Calculated properties

Formula  Space group  System  Functional  Remark  Result
LuRu2Ga2B  P4/mmm  -  SevenNet-l3i5 (machine-learned potential)  -  bulk elastic modulus 142 GPa
In2Ga3As2Sb3  R3m, no. 160  -  LC-ωPBE  -  V/N 27.0 A^3/atom
RbAsSe3  Immm  -  HLE16  doubtful  hole eff. mass (directional harmonic avg.) 1.337 m0
PbTaO3  Pm-3m  -  TPSS  -  V/N 13.4 A^3/atom
LaZnSn2Si  I4mm  on the lattice of LaZnAl2Si  r²SCAN  -  density of electronic states g(E) within roughly 0.2 eV on either side of the Fermi level 0.404 states/eV per atom; directionally averaged bare plasma frequency 5.033 eV; Drude ħω_p (ab-plane component) 5.308 eV; Drude ħω_p (c-axis component) 4.431 eV; bulk resistivity × MFP, directional mean 14.51 10⁻¹⁶ Ω m²; basal-plane ρλ 13.03 10⁻¹⁶ Ω m²
Mg4Zn2Te3S3  P1, no. 1  -  r²SCAN  -  D_calc 3.721 g cm⁻³; average distance from each atom to its closest neighbor 2.475 angstrom; cell parameter a 7.196 angstrom; unit-cell edge length b 7.290 angstrom; lattice parameter c 7.329 angstrom; ⟨d⟩ from the Zn site to its 4 NNs 2.485 angstrom
ZnHg3S2Se2  C2, no. 5  -  MACE-MPA-0 (machine-learned potential)  -  polycrystalline transverse sound velocity 1.522 km s⁻¹; θD^el 169.8 K
Co2HfSi2  I4/mmm, no. 139  biaxially strained by -1.5% in the (100) plane  GGA-PBEsol  -  electron-phonon resistivity at 300 K 12.8 μΩ cm
TiNi4Ga  F-43m, no. 216  -  BEEF-vdW  -  calculated bandgap 0.00 eV
LaYSc2Au4Al4  C2/m, no. 12  -  GGA-PBEsol  -  min. optical phonon freq. at Γ (imag. as negative) 56.24 cm^-1
PbMgSnHgTe4  P2/m  -  GGA-PBEsol  -  V/N 29.5 A^3/atom
Mn2Ni3Ag  P4/mmm, no. 123  -  GGA-PBEsol  -  stiffness matrix element C13 143.8 GPa; stiffness matrix element C33 207.0 GPa; stiffness matrix element C44 105.6 GPa; maximum site-projected spin moment 3.233 μB; Poisson's ratio (Voigt–Reuss–Hill average) 0.346